Computed values

optB88-vdW//rev-vdW-DF2 predicts that the (111) hafnium monosilicide surface (space group No. 62) (outer planes as cut: Si/Hf/Si/Si at depths of 0.0/0.1/0.8/1.2 Å, axes: 6.9 × 3.8 × 5.2 Å) (remark: not checked against measurements) has a workfunction of 4.34 eV.
PBEsol gives the (110) elemental tantalum surface (space group No. 229) (unreconstructed surface) (remark: not checked against measurements) a workfunction of 4.85 eV. In experiments on the (110) surface of Ta (Im-3m), the work function is 4.95 eV (bcc, single crystal, (110) face).
rev-vdW-DF2 predicts that the (210) AlPd surface (space group No. 198) (outer planes as cut: Pd/Al/Al/Pd at depths of 0.0/0.1/0.2/0.3 Å) (remark: not checked against measurements) has a workfunction of 4.54 eV.
optB88-vdW//rev-vdW-DF2 predicts that the (11-21) tantalum disilicide surface (space group No. 181) (outer planes as cut: TaSi2/Si/TaSi/Si at depths of 0.0/0.3/0.4/1.8 Å) (remark: not checked against measurements) has a workfunction of 4.51 eV. In the lab, TaSi2 (P6222) shows a work function of 4.71 eV (298 K).
r²SCAN+rVV10 on rescaled PBEsol geometries predicts that the (221) nickel disilicide surface (CaF2 type, unreconstructed, vicinal of (111), intact Si-Ni-Si terrace layer, lowest-energy edge (PBEsol, midpoint μ), min. CN = 6 at Ni, stoichiometric) (remark: not checked against measurements) has a workfunction of 4.80 eV.
RPBE on rescaled PBEsol geometries predicts that the (9 -1 1) facet of titanium(III) nitride (space group No. 225) (vicinal of (100), no reconstruction, 2nd-lowest-energy step termination at mid-range μ in PBEsol, lowest CN = 3 (Ti), N step excess of −0.5 atoms per period over bulk and terrace contributions) (remark: not checked against measurements) has a workfunction of 2.99 eV.
PBEsol gives Rh(111) with Al on 1/4 of the lattice sites of the first layer (remark: the added element's arrangement is assumed) a workfunction of 5.10 eV.
r²SCAN+rVV10//rev-vdW-DF2 gives the (011) surface of Ni2Si (space group Pnma) (outer planes as cut: Ni2/Si2/Si2/Ni2 at depths of 0.0/0.2/1.1/1.2 Å, axes: 5.0 × 3.7 × 7.0 Å) (remark: not checked against measurements) a workfunction of 5.02 eV. As measured, Ni2Si (Pnma) has a work function of 4.79 eV (polycrystal).
optB88-vdW//rev-vdW-DF2 gives the (011) surface of Rh2Si (space group Pnma) (outer planes as cut: Rh2/Rh2/Rh2/Si2 at depths of 0.0/0.4/1.3/1.4 Å, axes: 5.5 × 3.9 × 7.4 Å) (remark: not checked against measurements) a workfunction of 5.01 eV.
optB88-vdW//rev-vdW-DF2 gives the (001) AlCu surface (space group No. 12) (outer planes as cut: AlCu/Al/Cu/Cu at depths of 0.0/0.1/1.3/1.4 Å, axes: 12.1 × 4.1 × 6.9 Å) (remark: not checked against measurements) a workfunction of 4.10 eV.
PBEsol predicts that Ru(0001) with Cr on 1/4 of the lattice sites of the first layer (remark: the added element's arrangement is assumed) has a workfunction of 5.06 eV.
RPBE//rev-vdW-DF2 predicts that the (001) titanium disilicide surface (space group No. 70) (axes: 4.8 × 8.3 × 8.5 Å) (remark: not checked against measurements) has a workfunction of 3.60 eV. As measured, TiSi2 (Fddd) has a work function of 4.1 eV.
optB88-vdW//rev-vdW-DF2 gives the (101) zirconium trialuminide surface (space group No. 139) (outer planes as cut: Al/Zr/Al/Al at depths of 0.0/0.5/1.0/1.5 Å, axes: 4.0 × 4.0 × 17.3 Å) (remark: not checked against measurements) a workfunction of 4.42 eV. Measurements on ZrAl3 (phase not stated) find a work function of 3.31 eV (1400 K, approximate).
RPBE gives Cu(111) with Ga on 1/4 of the lattice sites of the first layer (remark: the added element's arrangement is assumed) a workfunction of 4.50 eV.
RPBE//rev-vdW-DF2 gives the (213) surface of NbAl3 (space group I4/mmm) (outer planes as cut: Al/Al/Al/Nb at depths of 0.0/0.4/0.7/1.1 Å, axes: 3.8 × 3.8 × 8.6 Å) (remark: not checked against measurements) a workfunction of 4.15 eV.
RPBE on rescaled PBEsol geometries gives the (210) moly disilicide surface (C11b structure, unreconstructed, vicinal to (110)) (remark: not checked against measurements) a workfunction of 4.45 eV.